DFT results

Compound & Symmetry & System & Functional & Remark & Result \\
\hline
La6SiGe2Se3 & C2/m & - & r²SCAN & - & a 19.20 angstrom; cell parameter along the b axis 4.393 angstrom; lattice constant c 8.818 angstrom \\
hexagonal Sc$_{3}$CuCd$_{3}$Si$_{2}$ & P-62m & - & SevenNet-l3i5 (machine-learned potential) & - & elastic tensor component C$_{44}$ 42.10 GPa; highest Γ-point phonon frequency of the simulation cell 275.3 cm-1; Voigt-Reuss-Hill Poisson ratio ν$_{VRH}$ 0.348; longitudinal sound velocity v$_{l}$ (polycrystalline) 4.862 km s⁻¹; transverse elastic wave velocity in the polycrystal 2.347 km s⁻¹; Debye temperature from elastic constants 294.0 K \\
monoclinic Ge$_{5}$Si & P2$_{1}$/m & - & PET-MAD-S 1.6 (machine-learned potential) & - & polycrystalline shear modulus in the Voigt-Reuss-Hill approximation 39.98 GPa; modulus of elasticity (Hill average) 99.97 GPa; Voigt-Reuss-Hill Poisson ratio ν$_{VRH}$ 0.250; hardness (Vickers, empirical estimate) 6.037 GPa; longitudinal sound velocity v$_{l}$ (polycrystalline) 4.983 km s⁻¹; transverse elastic wave velocity in the polycrystal 2.876 km s⁻¹ \\
SrMg3La2 & P4/mmm & (110) surface, 11.3 Å film & HSE & - & workfunction 3.00 eV \\
orthorhombic ScPtAl(001) surface & Pnma & t$_{film}$ = 3.8 Å & HSE & - & electronic density of states near the Fermi level (within about 0.2 eV) 0.512 states/eV per atom \\
tetragonal Ti$_{4}$Fe(100) surface & I4/m & t$_{film}$ = 10.6 Å & vdW-DF-cx & - & electronic density of states near the Fermi level (within about 0.2 eV) 1.326 states/eV per atom \\
BeCdZnTe3 & P3m1 & (11-20) surface, 8.5 Å film & r²SCAN & - & electron affinity χ 3.22 eV \\
orthorhombic Ta$_{2}$Cu & Fmmm & - & r²SCAN & - & electronic density of states near the Fermi level (within about 0.4 eV) 0.721 states/eV per atom \\
Bi2Si2O7 & C2/m & - & GGA-PBEsol & without LO-TO splitting & highest phonon wavenumber at q = 0 (without LO–TO splitting) 1030 cm-1 \\
monoclinic HPbOI & C2/m & sheet, number of layers: 3 & BEEF-vdW & - & computed E$_{g}$ (direct) 2.292 eV \\
BaMgAg2In & I-4m2 & (100) surface, 9.0 Å film & GAM & - & computed E$_{g}$ 0.00 eV \\
PdCo$_{2}$Ta$_{4}$Se$_{12}$ & - & sheet & GGA-PBEsol & - & workfunction 5.07 eV \\
K2TiFeO6 & P4mm & neutral Fe vacancy, 40-atom cell & r²SCAN & - & mean radial shift ⟨Δr⟩ of the defect's first neighbours (negative if inward) -0.403 angstrom; greatest distance moved by any host atom 1.861 angstrom \\
rhombohedral SrAu$_{2}$Cu(10-10) surface & R-3m & t$_{film}$ = 7.7 Å & HSE & doubtful & electronic density of states near the Fermi level (within about 0.2 eV) 0.259 states/eV per atom \\
BaSr8Ca4 & I4/m & (100) surface, 14.8 Å film & SevenNet-l3i5 (machine-learned potential) & - & γ$_{surf}$ 0.18 J m-2 \\
α-Ga$_{2}$O$_{3}$ & R-3c & Fe-on-Ga substitution (Fe$_{\mathrm{Ga}}$), 1/16 substitution & LDA+U & - & total spin magnetic moment of the cell 5 Bohr magnetons; maximum site-projected spin moment 4.198 Bohr magnetons \\
trigonal ZrTiSn$_{2}$Se$_{8}$ & P3m1 & - & r²SCAN+D3(BJ) & - & a 3.753 angstrom; lattice constant c 24.65 angstrom \\
beta-Ca$_{3}$N$_{2}$ & - & Zn-on-Ca substitution (Zn$_{\mathrm{Ca}}$), 1/18 substitution & r²SCAN+D3(BJ) & - & substitution energy E$_{sub}$ 1.56 eV \\
rhombohedral Pt$_{3}$Se$_{4}$ & R-3m & P-on-Se substitution (P$_{\mathrm{Se}}$) (site 2 of 2), 1/16 substitution & r²SCAN & doubtful: it includes the strain energy of another functional's geometry & substitution energy E$_{sub}$ -0.17 eV \\
Nb3N & Pnma & Ti substituting for Nb (14-fold site), 1 in 24 & r²SCAN & - & electronic density of states near the Fermi level (within about 0.4 eV) 0.509 states/eV per atom \\
monoclinic TiSn$_{3}$S$_{4}$Te$_{4}$ & Cm & Cl-on-Te substitution (Cl$_{\mathrm{Te}}$) (site 1 of 3), 1/8 substitution & GGA-PBEsol & - & computed E$_{gap}$ (HOMO-LUMO) 0.000 eV \\
orthorhombic PbGaBO$_{4}$ & Pnma & Si-on-Ga substitution (Si$_{\mathrm{Ga}}$), 1/4 substitution & r²SCAN & - & a 6.866 angstrom; cell parameter along the b axis 5.838 angstrom; lattice constant c 8.133 angstrom; avg. dopant–NN distance (6 neighbors) 1.816 angstrom; change in cell volume per atom -5.391 % \\
triclinic Ta$_{2}$WSnS$_{8}$ & P1 & P-on-S substitution (P$_{\mathrm{S}}$) (site 4 of 8), 1/16 substitution & SOGGA11 & - & electronic density of states near the Fermi level (within about 0.4 eV) 0.311 states/eV per atom \\
triclinic Ge$_{7}$S$_{3}$SeTe$_{3}$ & P1 & - & GGA-PBEsol & - & a 3.963 angstrom; cell parameter along the b axis 4.157 angstrom; lattice constant c 19.98 angstrom \\